When MgZn2Ge3 (Cmmm) is calculated with PBEsol+D3(BJ), the theoretical energy band gap is 0.00 eV.